SiO2 in P6222, +2% biaxial strain in the (0001) plane
functional: optB88-vdW
conduction-band effective mass: 0.52 m_0
measured: SiO2 (amorphous): electron mass 0.5 m_e (film, tunnelling effective mass, thermally grown thin oxide, Fowler-Nordheim tunnelling)